Calculated properties

HSE06 on r2SCAN geometries run on InGaZnO₄ in the amorphous state, O atom (bonded to 1 In and 2 Ga at 1.84 to 2.22 Å), non-defective cell, melt-quench realization 7 (remark: such values missed their lab check; a learned potential made the glass) finished: oxygen-17 quadrupolar coupling C_Q = 5.28 MHz